[GW (G₀W₀@r²SCAN)] NbVO4 (I41md): calculated E_gap = 0.82 eV